Computed values

According to r2SCAN+U+rVV10, Ca₂NiO₃Br (space group #129) has a minimum Ni–O interatomic distance of 1.88 Å, a minimum Ca–O interatomic distance of 2.23 Å and a minimum Ca–Br interatomic distance of 2.99 Å.
According to r2SCAN meta-GGA, intermetallic Zr₂TiRh₅ (space group #55) has a minimum Ti–Rh interatomic distance of 2.57 Å and a minimum Zr–Rh interatomic distance of 2.70 Å.
At the r2SCAN+rVV10 level, CrSeCl (space group #156) shows a minimum Cr–Se interatomic distance of 2.46 Å and a minimum Cr–Cl interatomic distance of 2.49 Å.
At the r2SCAN meta-GGA level, intermetallic BaMg₄In (space group #63) shows a minimum Mg–In interatomic distance of 2.89 Å, a Mg–Mg nearest-neighbor distance of 2.94 Å and a minimum Ba–Mg interatomic distance of 3.57 Å.
According to r2SCAN meta-GGA, the yttrium tantalum boride Y₂TaB₆ (space group #191) has a B–B nearest-neighbor distance of 1.78 Å, a minimum Ta–B interatomic distance of 2.54 Å and a minimum Y–B interatomic distance of 2.63 Å.
At the r2SCAN meta-GGA level, intermetallic Mg₂PtGa (space group #194) shows a minimum Pt–Ga interatomic distance of 2.52 Å and a minimum Mg–Pt interatomic distance of 2.87 Å.
According to r2SCAN meta-GGA, HfIrCu4 (space group F-43m) has a Cu–Cu nearest-neighbor distance of 2.39 Å, a minimum Hf–Cu interatomic distance of 2.82 Å and a minimum Ir–Cu interatomic distance of 2.82 Å.
At the r2SCAN+rVV10 level, the cesium lithium lead bromide Cs₂LiPbBr₅ (space group #36) shows a minimum Li–Br interatomic distance of 2.44 Å, a minimum Pb–Br interatomic distance of 2.91 Å and a minimum Cs–Br interatomic distance of 3.48 Å.
According to r2SCAN+rVV10, CsAg4Cl7 (space group Immm) has a minimum Ag–Cl interatomic distance of 2.45 Å and a minimum Cs–Cl interatomic distance of 3.60 Å.
According to r2SCAN meta-GGA, the potassium silver gallium fluoride KAg₂GaF₆ (space group #14) has a minimum Ga–F interatomic distance of 1.88 Å, a minimum Ag–F interatomic distance of 2.39 Å and a minimum K–F interatomic distance of 2.50 Å.
At the r2SCAN meta-GGA level, intermetallic Ba₂Au₄In₂Al (space group #139) shows a minimum Au–Al interatomic distance of 2.58 Å, a minimum Au–In interatomic distance of 2.94 Å and a minimum Ba–Au interatomic distance of 3.40 Å.
At the r2SCAN meta-GGA level, Ti3Pd4In (space group Pmma) shows a minimum Ti–Pd interatomic distance of 2.71 Å and a minimum Pd–In interatomic distance of 2.81 Å.
According to r2SCAN+U, Fe₃Ge₂O₈ (space group #14) has a minimum Ge–O interatomic distance of 1.73 Å and a minimum Fe–O interatomic distance of 1.97 Å.
At the r2SCAN+U level, C-type CrP3O9 (space group Cc) shows a minimum P–O interatomic distance of 1.48 Å and a minimum Cr–O interatomic distance of 1.94 Å.
According to r2SCAN meta-GGA, intermetallic ScZrSn (space group #129) has a minimum Sc–Sn interatomic distance of 3.01 Å and a Zr–Zr nearest-neighbor distance of 3.01 Å.
At the r2SCAN+rVV10 level, C₈H₈Br₂CoN₄ (space group #98) shows a minimum C–H interatomic distance of 1.08 Å, a minimum C–N interatomic distance of 1.34 Å, a minimum Co–N interatomic distance of 2.17 Å and a minimum Co–Br interatomic distance of 2.58 Å.